MS0 predicts that a neutral native Ir interstitial (Ir_i) in Sr2IrPt3Al4 (space group P-4m2) (30-atom cell) (remark: doubtful: a label or description may not fit the structure that was computed) has a density of states within about 0.4 eV of the Fermi level of 0.418 states/eV per atom.
DFT-LDA gives Ru4Co5 (space group I4/mmm) a calculated band gap of 0.00 eV.
r²SCAN predicts that a Fe dopant on a Pt site (Fe_Pt) in ScHfPt (space group Pnma) (1 in 8) has a substitution energy of 3.22 eV.
HSE gives a Hg dopant on an Al site (Hg_Al) in RuAl2 (space group I4/mmm) (25% Hg) a calculated gap between filled and empty levels of 0.000 eV.
r2SCAN+D3(BJ) gives Mg substituting for W in WAlO4 (space group C2/m) (25% Mg) (remark: doubtful) a net spin moment of the cell of 0.498 μB and a largest spin moment on one atom of 0.087 μB.
DFT-LDA gives the (100) surface of RbMoPO5Cl (space group P4/nmm) (12.9 Å film) an ionization potential of 4.97 eV.
GGA-PBEsol predicts that a Cl dopant on a Se site (Cl_Se) in Cu2HgSnS2Se2 (space group Fmm2) (12.5% Cl) (remark: doubtful: the moment doesn't fit the electron count, so bands are partly filled on this k-mesh) has a net spin moment of the cell of 0.809 μB and a largest spin moment on one atom of 0.090 μB.
PBEsol+U+SOC gives paramontroseite VO2 (space group Pnma) a density of states within about 0.4 eV of the Fermi level of 0.124 states/eV per atom, a largest spin moment on one atom of 1.090 μB and a largest orbital moment on one atom, in size of 0.012 μB.
HSE gives Au substituting for V in scheelite-type YVO4 (space group I41/a) (1 in 4) (remark: doubtful) a calculated widest gap near the Fermi level of 1.291 eV. When undoped YVO4 (I41/amd) is measured, the band gap is 3.5 eV (host of activated phosphor).
rSCAN predicts that a neutral N monovacancy (V_N) in CaPtN (space group P42/mmc) (24-atom cell, from the pure elements) (remark: doubtful: it includes the strain energy of another functional's geometry) has a formation energy of 1.45 eV.
r²SCAN predicts that neutral antisite Y on the Ru sublattice (Y_Ru) in KYRuH6 (space group F-43m) (72-atom cell, from the pure elements) has a formation energy of 2.50 eV.
r²SCAN predicts that MnZn4Ga8 (space group Immm) has a density of states within about 0.4 eV of the Fermi level of 0.372 states/eV per atom, a spin polarisation near the Fermi level of -22.07 % and a largest spin moment on one atom of 3.280 μB.
WC predicts that Ba2Mg2AlGa (space group Imma) (remark: doubtful: it includes the strain energy of another functional's geometry) has a formation energy of -0.29 eV/atom.
DFT-LDA predicts that a free-standing 2D crystal of NiTeS (space group P3m1) (1 layer) (remark: doubtful: it includes the strain energy of another functional's geometry) has a formation energy of -0.14 eV/atom.
HSE predicts that the (100) surface of SnHg3Se4 (space group I-42m) (12.5 Å film) has a calculated smallest direct gap of 1.116 eV.
PET-OMAD-S (machine-learned potential) gives ZrSnS4 (space group P21) a bulk modulus of 73 GPa.